First-principles data

Formula & Symmetry & Case & Functional & Remark & Result \\
\hline
Hf$_2$FePdSb$_2$ & I-42d, no. 122 & - & DFT (PBEsol) & doubtful & harmonic mean of the directional hole effective masses 1.319 m0 \\
TiMnPdCd & Pmmm, no. 47 & - & PET-OMat-S (machine-learned potential) & - & mean atomic volume 15.8 Å³ per atom \\
Ag$_7$AuGe$_2$Sb & Cm, no. 8 & - & DFT (PBEsol) & - & electronic density of states near the Fermi level (within about 0.4 eV) 0.324 states/eV per atom; polycrystalline shear modulus in the Voigt-Reuss-Hill approximation 19.20 GPa; Young's modulus (Voigt–Reuss–Hill average) 54.33 GPa; maximum phonon frequency at Γ (simulation cell) 146.1 1/cm; Poisson's ratio ν$_H$ in the Hill approximation 0.415; isotropic aggregate V$_P$ 3.547 km s⁻¹ \\
PdNiIn$_2$ & Fm-3m, no. 225 & (110) face, 4.5 Å film & HSE06 hybrid DFT & doubtful: it includes the strain energy of another functional's geometry & specific surface energy 0.98 J/m^2 \\
Ga$_2$SeS & R3m, no. 160 & - & DFT-LDA & - & mean atomic volume 22.1 Å³ per atom \\
Hf$_4$PdCu & P4/mmm, no. 123 & - & r2SCAN+SOC & - & electronic density of states near the Fermi level (within about 0.4 eV) 0.637 states/eV per atom \\
NaAgIn2Te4 & I-42m & (100) surface, 16.0 Å film & HISS & - & E$_{vac}$ − E$_{CBM}$ 4.40 eV \\
FeSeS & P2$_1$3, no. 198 & (001) face, 5.5 Å film & PET-OMat-S (machine-learned potential) & - & specific surface energy 0.86 J/m^2 \\
NaPd$_3$Si$_2$ & Imm2, no. 44 & neutral $\mathrm{V_{Si}}$ (site 2 of 2), 36-atom cell & r2SCAN+SOC & - & electronic density of states near the Fermi level (within about 0.4 eV) 0.271 states/eV per atom \\
Ca2MgNi2 & Immm & (100) surface, 6.2 Å film & r2SCAN+rVV10 & - & WF 3.35 eV \\
VWTaC$_3$ & P3m1, no. 156 & $\mathrm{Cr_{V}}$, 1 in 4 & PET-OMat-S (machine-learned potential) & - & energy of substitution 1.31 eV \\
InAlS$_3$ & P6$_3$/mmc, no. 194 & neutral $\mathrm{In_{i}}$, 30-atom cell, from the pure elements & DFT (PBEsol) & - & ΔE$_f$ 2.19 eV \\
Bi$_2$Sb$_4$SeTe$_8$ & Cm, no. 8 & atomically thin sheet, 1 layer & PBEsol+D3 & doubtful & E$_{vac}$ − E$_{CBM}$ 4.29 eV \\
LuAP & Imma, no. 74 & neutral $\mathrm{Li_{i}}$, 40-atom cell, from the pure elements & DFT (PBEsol) & - & ΔE$_f$ 3.99 eV \\
K2CdGeSe4 & - & (100) film, about 8 Å thick (on the ordered crystal's own axes), with S for the outermost Se & HSE06 hybrid DFT & - & IP 6.24 eV \\
Ta$_2$NbMo$_2$S$_{10}$ & Cm, no. 8 & atomically thin sheet, 2 layers & r2SCAN+D3(BJ) & - & WF 6.06 eV \\
W$_3$MoS$_2$Te$_6$ & Pmm2, no. 25 & $\mathrm{Nb_{W}}$ (site 3 of 3), 1 in 6 & r2SCAN+rVV10 & - & energy of substitution -1.12 eV \\
LaRhAsF & P4/nmm, no. 129 & - & DFT-LDA & - & electronic density of states near the Fermi level (within about 0.2 eV) 0.462 states/eV per atom \\
Ca2GeS4 & Fddd & (010) surface, 12.1 Å film & DFT (PBEsol) & - & specific surface energy 0.61 J/m^2 \\
SrPd$_2$Ga & C2/m, no. 12 & $\mathrm{Zn_{Ga}}$ (site 2 of 2), 1 in 9 & HISS & - & electronic density of states near the Fermi level (within about 0.4 eV) 0.315 states/eV per atom \\
Sc$_6$IrCo$_5$ & Cmmm, no. 65 & (010) face, 13.1 Å film & DFT (PBEsol) & - & electronic density of states near the Fermi level (within about 0.2 eV) 0.759 states/eV per atom; largest on-site spin moment 0.000 Bohr magnetons \\
LiVOsSn & F-43m, no. 216 & - & HSE06 hybrid DFT & - & lattice parameter along the a axis 6.157 Å; density ρ 10.44 g/cm3; average nearest-neighbour interatomic distance 2.666 Å; mean separation ⟨d⟩ between tin and its 8 closest neighbors 2.666 Å \\
fergusonite gadolinium niobate & - & $\mathrm{H_{O}}$ (4-fold site), 3.12% H & DFT (PBEsol) & - & lattice parameter along the a axis 7.037 Å; b lattice parameter 11.03 Å; c lattice constant 5.075 Å; d$_{avg}$ (doped site to nearest atom) 1.905 Å; volumetric strain based on volume per atom -0.032 % \\
IrNiCu$_2$ & P4mm, no. 99 & (110) face, 3.7 Å film & MGGAC & - & electronic density of states near the Fermi level (within about 0.2 eV) 0.736 states/eV per atom; spin polarization around the Fermi energy -36.34 %; largest on-site spin moment 1.029 Bohr magnetons \\